gas-phase dissociative electron attachment e⁻ + SiMe2(OSiMe3)2 → (CH3)3SiOSi(CH3)OSi(CH3)3⁻ + CH3, parent molecule: octamethyltrisiloxane | B2GP-PLYP-D3(BJ)//ωB97X-D3(BJ) (remark: not checked against measurements) | thermodynamic threshold energy at 0 K: 2.81 eV
gas-phase dissociative ionization e⁻ + Zn(OH)(hfac) → Zn(hfac) + OH⁺ + 2 e⁻, hfac: hexafluoroacetylacetonato | r2SCAN-D4//ωB97X-D3(BJ) (remark: not checked against measurements) | thermodynamic threshold energy at 0 K: 16.98 eV
electron ionization of gaseous SeH(CF3) with neutral loss of SeH to leave CF3⁺ and 2 free electrons | PBE0-D3(BJ)//ωB97X-D3(BJ) (remark: not checked against measurements) | thermodynamic threshold energy at 0 K: 11.72 eV
the gas-phase dissociative ionization e⁻ + CF2=CFCH=CH2 → C2F3⁺ + C2H3 + 2 e⁻, parent molecule: 1,1,2-trifluoro-1,3-butadiene | ωB97M-V//ωB97X-D3(BJ) (remark: a ground state's spin is unsure) | thermodynamic threshold energy at 0 K: 15.24 eV